ε-Hf3N2 (11-20) surface, slab thickness = 11.2 Å / SevenNet-l3i5 (machine-learned potential) / E_surf: 1.6 J/m2
low quartz (silicon dioxide), (0001) surface, slab thickness = 7.3 Å / PBEsol / computed electronic band gap: 3.6 eV [experiment: bulk SiO2 (quartz, P3121): band gap 9.0 eV (approximate)]